Calculated properties

With DD-RSH-CAM, we obtain for the point defect Ru_{C} in orthorhombic Si2CN4 (No. 41) a no-phonon line energy for hole trapping by the defect in charge state -1 of 4.15 eV, an E_rel (h⁺ capture at q = -1) of 1.68 eV, an avg. phonon energy (h⁺ capture at q = -1) of 75 meV, a lower-bound Huang-Rhys factor for capture of a hole by the defect with charge -1 of 22.4, a classical NMP hole-capture barrier (initial charge state -1) of 0.91 eV and a PL band maximum ħω_max for radiative capture of a VBM hole in charge state -1 of 2.47 eV.
With r²SCAN, we obtain for an O atom (bonded to 3 In and 1 Ga at 1.88 to 2.29 Å) in amorphous In-Ga-Zn oxide (In:Ga:Zn = 3:1:1) (defect-free, quenched sample 6) (remark: such values missed their lab check; a learned potential made the glass) a ¹⁷O quadrupole coupling C_Q (eQV_zz/h) of -2.47 MHz and a η_Q of 0.07.
Calculations on the wet acid-etch step in which aqueous H3O⁺ hydrolyses the Si-O bond of SiH(CH3)2-OSiH3 (silylated oxide or low-k film cluster model) (associative pathway, 3 additional explicit waters, etchant concentration 1 mol/L) with DLPNO-CCSD(T)/CBS//B3LYP-D4 plus ωB97M-V/SMD solvation (remark: this method missed its lab check; probably too high, as the hydronium must stay beside the bond) yield a ΔG of the reactant complex vs. separated reactants (25 °C) of 44.5 kJ mol⁻¹, a relative Gibbs energy of the intermediate adduct (25 °C, separated reactants taken as zero) of 90.3 kJ mol⁻¹ and a relative Gibbs energy of the post-reaction complex (25 °C, separated reactants as zero) of 55.2 kJ mol⁻¹.
Calculations on a free-standing (101) slab of tetragonal (P42/nmc) Hf0.5Zr0.5O2 with 6 cation layers (Miller indices for a 3.6 × 3.6 × 5.2 Å cell, alternating Hf and Zr planes, unpassivated, 1 Zn_Hf + 1 V_O per 45 Å² cell, dopants in the surface cation layer) with r2SCAN+rVV10 (remark: not checked against measurements; the doped film is only metastable) yield a mean CN_eff(Zn) of 3.9, a mean Zn–ligand bond length of 2.032 Å, an average atoms-in-molecules (AIM) charge on zinc of 1.36 e, a shortest Zn–V_O distance of 3.81 Å and an average change in bond vectors far from the dopants of 0.01 Å.
With HSE06, we obtain for Ca on Al's site next to Zr on Al's site in α-Al2O3 (R-3c) (charge +1, spin 1/2, about C1 symmetry, nucleus: Al with 6 O at 1.85 to 1.98 Å, 1.87 Å from the atom with the most spin) (remark: the isotropic part lacks core polarization) a ²⁷Al principal hyperfine constant A_ii (smallest in magnitude) of -10.1 MHz, an intermediate-magnitude principal value of the ²⁷Al hyperfine tensor of -12.0 MHz and a largest-magnitude principal value of the ²⁷Al hyperfine tensor of -12.7 MHz.
With rev-vdW-DF2, we obtain for an ordered monolayer of the thiol C6HF5S (R-SH → RS* + ½ H2, R = pentafluorophenyl) on bare Mo(110) substrate (surface density 4.09 molecules per nm², 2 in each cell) (remark: this kind of calculation missed its lab check; such tilts were far too large) a tail tilt ⟨θ⟩ from the surface normal of 8 °.
Calculations on the reaction O-AlMeCl* + NH2 → O-AlCl(CH2)* + NH3 (hydrogen abstraction by a radical; following O-H* + AlMe2Cl → O-AlMeCl* + CH4; the grafted Al is bonded to one O and one OH of the surface) on α-cristobalite SiO2(101) surface with 4.9 single silanol groups/nm² (slab area 1.63 nm² per cell) with HSE06-D3(BJ)//r2SCAN+rVV10 (remark: not checked against measurements; a lower path may exist; depends by tenths of an eV on whether the radical is hydrogen-bonded; depends on whether the radical takes a hydrogen bond) yield a ΔE‡ relative to the adsorbed reactants of 0.34 eV, an energy of the transition state with respect to the infinitely separated reactants of 0.22 eV and an E_a,rev (from adsorbed products) of 0.66 eV.
Calculations on an O atom (bonded to 4 In; to 3 In without the defect; 2.90 Å from the defect) at an O vacancy holding one H (charge -1; as H on metal; the missing O was bonded to 4 In; nearest metals In at 1.9 Å, In at 2.0 Å, In at 2.3 Å, In at 2.9 Å and Zn at 3.7 Å) in amorphous In-Zn-O with In:Zn = 5:1 with r²SCAN (remark: such values missed their lab check; a learned potential made the glass; it may ionize in a larger cell; metals trap two of the electrons, and in HSE06 such forms are almost never as stable as charge +1) yield a ¹⁷O quadrupole coupling C_Q (eQV_zz/h) of 3.61 MHz and a η_Q of 0.30.
Calculations on the point defect Si_{i} in rhombohedral Bi2Se3 (using elemental reference phases for the atomic chemical potentials) with HSE06 (remark: a lower state may be missing; not checked against measurements) yield a formation energy (E_F = E_g/2) of -0.24 eV, a thermodynamically stable charge state at E_F = E_VBM + E_g/2 of 4 e, a defect formation energy at the valence band maximum (q = +4) of -1.91 eV and a defect formation energy at the valence band maximum (q = +2) of -0.57 eV.
Calculations on the reaction Si-O + NH3 → Si-NH2 + H-O of one molecule with one Si-O bond in Y2Si2O7 (amorphous) (one 1.65 Å bond screened for low product energy, nearest neighbours 4 O for the attacked Si and 1 Si plus 2 Y for the leaving O, whose remaining bonds lie 92° and 122° from this one) with PBE0-D3(BJ) on r2SCAN+rVV10 geometries (remark: not checked against measurements; a learned potential made the glass; other bonds change too; the search is unsure in glasses with a metal) yield an energy of the molecular precursor state relative to the gas-phase molecule plus the empty glass of 0.96 eV.
Calculations on the P-4m2 phase of InAlP2 with zinc substituted for 3.12% of its aluminum atoms (3.4×10²⁰ dopants per cm³) (chemically ordered alloy, periodic neutral impurities, r2SCAN lattice of the undoped host, spin-orbit coupling neglected) with TASK on r2SCAN geometries (remark: not checked against measurements) yield an impurity scattering potential for holes (rms matrix element times cell volume) at q = 0.48 Å⁻¹ and 0.17 eV from the valence band edge of 150 eV Å³.
Calculations on the point defect Vac_{Ge} in quartz-type GeO2 (total magnetic moment 0 μB for q = 0 and 1 μB for q = -1, metastable configuration at q = 0) with DD-r2SCAN (remark: a lower electronic state was found; it has rearranged away from the named sites; one charge is never the lowest (negative U); such values missed their lab check) yield a Franck–Condon relaxation energy in charge state 0 after a vertical transition from charge state -1 of 4.62 eV.
With HISS, we obtain for V_Ga near the a-Al2O3/a-InGaZnO4 interface (2.2 Å into the a-InGaZnO4 from interface 1) (remark: one site in one model; includes a wider rearrangement of the stack; the same calculation in HSE06 missed its lab check) a (+3/+1) charge transition level above the VBM of amorphous InGaZnO4 of 1.51 eV and a (+1/0) charge transition level above the VBM of amorphous InGaZnO4 of 2.11 eV.
With r2SCAN+rVV10//rev-vdW-DF2, we obtain for HCN* → CN* + H* on θ-CuAl2(101) (Al/Cu-terminated) (remark: not checked against measurements) a ΔE of reaction with adsorbates at infinite separation of 0.12 eV.
With r2SCAN+rVV10, we obtain for Ba,W-codoped polar orthorhombic HfO2 (Pca2₁) with 6.25% Ba and 6.25% W on the cation sites (stress-free, Hf28Ba2W2O64 SQS supercell, one configuration) an effective coordination of O atoms of 3.1 and an average bond distance of O to its bonded neighbors of 2.114 Å.
Calculations on the reaction Al-N + H2S → Al-SH + H-N of one molecule with one Al-N bond in AlN (amorphous) (at one 1.81 Å bond picked for a low transition state and for a low product, with the attacked Al bonded to 4 N, and the leaving N to 4 Al at angles of 86°, 109° and 126° to the bond, at the transition state) with r2SCAN+rVV10 (remark: a learned potential made the glass; other bonds change too; the attacked bond doesn't fully break) yield a Bader charge on Al at the site of attack of 2.42 e, an atoms-in-molecules (AIM) net charge of the leaving nitrogen of -2.22 e, a Bader charge on the S atom of the molecule of -0.52 e and a Bader charge of the transferred hydrogen of 0.18 e.
With ωB97M-V//ωB97X-D3(BJ), we obtain for the gas-phase dissociation GeMe3(NiPr2) → GeMe2(NiPr2) + CH3 (remark: not checked against measurements) a BDE(0 K) of 3.28 eV.
With HSE06 ΔSCF on r2SCAN+rVV10 geometries, we obtain for a surface Zr atom (bonded to 6 O, and to I of the adsorbate; 1.6 Å below the adsorbate-free surface's top heavy atom) beside intact adsorbed EtI on hydroxylated monoclinic ZrO2(-111), with 4.5 bridging OH per nm² (coverage 0.75 per nm²) (remark: its lab check passed, but had no case like this; less sure for a transition metal in a compound) a Zr 3d5/2 CLS relative to the substrate component of -0.27 eV.
Calculations on a Zn atom (with a share of the trapped electrons; neighbours O at 1.93, 2.03 and 2.07 Å; nearest metal Ga at 2.48 Å; 1.55 Å from the defect) at an O vacancy holding one H (charge -1; as H on metal; the missing O was bonded to 2 Ga and 2 Zn; nearest metals Zn at 1.6 Å, Ga at 1.8 Å, Ga at 2.1 Å, Zn at 2.2 Å and Ga at 3.2 Å) in amorphous Ga-Zn-O with Ga:Zn = 5:1 with r²SCAN (remark: a learned potential made the glass; metals trap two of the electrons) yield a change in atomic-sphere s occupancy Δn_s (same atom, with the defect minus without) of 0.07.
Calculations on a complex of substitutional Au and the vanadium interstitial in Si (charge 0, spin 1, about C3v symmetry, nucleus: Si with 3 Si at 2.32 to 2.33 Å and 1 Au at 2.34 Å, 4.92 Å from the atom with the most spin) with HSE06 yield an integrated spin magnetization in the atom's Voronoi volume of -0.134 electrons, a PAW-sphere s spin population of the atom of -0.005 electrons, a local p-channel spin population (PAW-sphere projection) of -0.050 electrons and an atomic d spin population ρ_d (PAW sphere) of -0.002 electrons.
Calculations on the attack of the HO2⁻ anion on the Si-N bond of the silicon nitride model cluster Si(NH2)2F-N(SiH3)2 in aqueous solution, cleaving it with the O-O bond of the anion preserved (associative pathway, 3 additional explicit waters, etchant concentration 1 mol/L) with ωB97M-V/SMD//B3LYP-D4 (remark: this method missed its lab check; probably overstates the barrier, as another protonated group would leave first; ωB97M-V's Si-N barriers are far below those from measured etch rates) yield a gas-phase electronic component of the free-energy barrier at 25 °C of 99.4 kJ mol⁻¹, a contribution of implicit solvation to the free energy of activation at 25 °C of -15.5 kJ mol⁻¹, a ΔZPE‡ at 25 °C of -8.0 kJ mol⁻¹, a finite-temperature enthalpy correction to the Gibbs free energy barrier (without ZPVE) at 25 °C of -1.1 kJ mol⁻¹ and a contribution of the entropy of activation to ΔG‡ at 25 °C (−TΔS‡) of 1.6 kJ mol⁻¹.
Calculations on an H atom (neighbours In at 1.86 Å (which has 4 O), In at 2.17 Å (5 O); nearest O at 2.39 and 2.51 Å) at interstitial H (charge -1; as H on metal; nearest metals In at 1.9 Å, In at 2.2 Å, In at 2.7 Å, In at 2.8 Å and Ga at 2.9 Å) in In-Ga-Zn oxide (amorphous, 3:2:1 metal atomic ratio) with LAK on r2SCAN geometries (remark: such values missed their lab check, which had only other elements; a learned potential made the glass; usually not the lowest form at this charge) yield a ²H quadrupole coupling constant C_Q of 0.042 MHz and a η_Q of 0.40.
Calculations on an In atom (with a share of the trapped electrons; neighbours O at 2.12, 2.18, 2.28 and 2.30 Å; nearest metal Zn at 2.86 Å; 1.71 Å from the defect) at an O vacancy with one H 2.4 Å away (charge -1; as H on metal; the missing O was bonded to 1 In and 3 Zn; the metals nearest to the vacant site are In at 1.7 Å, Zn at 1.8 Å, Zn at 2.0 Å, Zn at 2.3 Å and In at 3.3 Å) in amorphous In-Zn-O with In:Zn = 1:3 with LAK on r2SCAN geometries (remark: such values missed their lab check, which had only other elements; a learned potential made the glass; it may ionize in a larger cell; metals trap two of the electrons, and in HSE06 such forms are almost never as stable as charge +1) yield a quadrupole coupling constant C_Q of ¹¹⁵In of -266 MHz and a η_Q of 0.85.
Calculations on an O atom (bonded to 3 In and 1 Zn; to 2 In and 1 Zn without the defect; 2.41 Å from the defect) at an O vacancy holding two H (charge +2; as one H on metal and a hydroxyl; the missing O was bonded to 2 In and 1 Zn; nearest metals Zn at 1.9 Å, In at 2.0 Å, In at 2.0 Å, In at 3.2 Å and Zn at 3.9 Å) in amorphous In-Zn-O with In:Zn = 1:2 with HSE06 on r2SCAN geometries (remark: such values missed their lab check; a learned potential made the glass) yield a ¹⁷O quadrupole coupling C_Q (eQV_zz/h) of -4.39 MHz.
With TASK on r2SCAN geometries, we obtain for cubic SrTiO3 (Pm-3m) with Ge/(Ge+Ti) = 3.7% (6.2×10²⁰ cm⁻³) (without spin-orbit coupling, periodic arrangement of neutral dopant atoms, undoped bulk r2SCAN cell dimensions) (remark: not checked against measurements) a number of itinerant carriers in the host bands per dopant of 0.00.
Calculations on vacancy-mediated Re diffusion in hexagonal HfB2 (No. 191) (on the Hf sublattice, in a pair with one Hf vacancy) with r²SCAN yield a Bader charge on Re at the saddle point of 0.21 e, a transition-state rhenium magnetic moment of 0 Bohr magnetons, a V_rel (saddle point) of -0.2 Å³, a minimum Re-B distance at the transition state of 2.32 Å and a minimum Re-Hf distance at the transition state of 2.60 Å.
Calculations on the etch step *InCl + HCl(g) → *InCl-Cl + H (on 1 As), where Cl is shared with In (HCl splitting its H-Cl bond; once the site has reacted with 1 HCl) on clean InAs(110) surface (supercell cross-section 1.57 nm²) with rev-vdW-DF2//r2SCAN+rVV10 (remark: not checked against measurements) yield a pre-reaction adsorption energy (negative = favorable) of -0.68 eV and an E(product) − E(separated reactants) of -0.42 eV.
Calculations on Si on Ga's site next to interstitial N in wurtzite GaN (P63mc) (charge +1, spin 1/2, about Cs symmetry, nucleus: N with 4 Ga at 1.92 to 1.95 Å, 2.85 Å from the atom with the most spin, mean of 2 alike) with r2SCAN on HSE06 geometries yield a ¹⁴N quadrupole coupling constant e²qQ/h of -0.64 MHz and an integrated spin magnetization in the atom's Voronoi volume of 0.023 electrons.
Calculations on the point defect Ga_{Nb} in tetragonal NbAl3 (No. 139) with r²SCAN (remark: not checked against measurements) yield a heat of solution of gallium (references: bulk Ga and bulk Nb) of 3.80 eV.
With ωB97X-D3(BJ), we obtain for the product complex of the gas-phase ligand exchange RhF6 + In(CH3)3 → Rh(CH3)F5 + In(CH3)2F (quartet) an In–F distance (bond formed in the reaction) of 1.95 Å and an indium-fluorine bond order from Mayer analysis for the bond that the reaction forms of 0.84.
Calculations on B1-phase AlN with In occupying 4.17% and Lu occupying 4.17% of cation sites (stress-free, Al44In2Lu2N48 SQS supercell, one configuration) with r2SCAN+rVV10 yield an effective coordination of Al atoms of 5.9, an average bond distance of Al to its bonded neighbors of 2.035 Å, an effective coordination of Lu atoms of 6.0, an average bond distance of Lu to its bonded neighbors of 2.193 Å, an effective coordination of In atoms of 6.0 and an average bond distance of In to its bonded neighbors of 2.179 Å.
With HSE06 on r2SCAN geometries, we obtain for a primary W recoil in WS2 (2H, PKA with 6 S neighbours, 150 atoms, T = 0 K, r2SCAN+rVV10 lattice, direction [0.69 0.31 -1 -0.51], 31° from the closest bond vector, passing 1.2 Å from the S atom 2.1 Å ahead, one run with E_PKA = 17.2 eV) (remark: not checked against measurements) an E_stored (relaxed defect configuration) of 10.24 eV.